crystal	symmetry	case	theory	mean atomic volume [Å^3/atom]
Cu2MnSiSe4	I-42m	+1.6% biaxial strain in the (001) plane	DFT-HSE06	22
monoclinic Cd2ZnSe3	Cc	-	Stillinger-Weber (force field)	26
monoclinic InAl3N3P	Pm	-	rMS-RPBEl	14
KPSSe2	Immm	-	r2SCAN+SOC	29
orthorhombic CsRbAuP	Ama2	-	DFT-PBEsol	32
monoclinic Ti2AsS2	C2/m	-	HSE06+D3(BJ)	17
cubic HgLaScCd	F-43m	-	HSE03	26
monoclinic NaLiCoSnO4	P2/m	-	HISS	11
trigonal TaMoS3Te	P3m1	+2% (0001) biaxial strain	rVV10	22
rhombohedral CrF3	R-3c	-	DFT-HSE06	12
CaNi4O8	R-3m	-1.5% uniaxial strain along [0001]	DFT-HSE06	12
monoclinic LaBi2Sb	C2/m	-	SevenNet-l3i5 (machine-learned potential)	31